DFT results

Na₂InBiI₆ in R3, no. 146, Hf_{Bi}, sublattice concentration 1/4
functional: HSE06 hybrid DFT
substitution energy E$_{sub}$: -1.3 eV